compound & case & functional & remark & potential energy gained by the system at time 467.03 fs [eV] & potential energy gained by the system at time 578.03 fs [eV] & potential energy gained by the system at time 695.02 fs [eV] \\
\hline
rearranged form of fluorinated monoclinic HfO2(-111), with F, then modified (O replaced by 2 F: 4.6 per nm²) & recoil ejection of HfF4 from the surface, outward-normal kick to the whole HfF$_{4}$ group incl. shared ligands, 2 Hf-F and 2 F-Hf bonds to the surface, Hf 1.26 Å below the highest atom, 1.31 nm² cell, 0 K, single trajectory at 4.253 eV recoil & r²SCAN molecular dynamics & may be off, as the trajectory didn't conserve energy well & 3.23 & 3.35 & 3.45 \\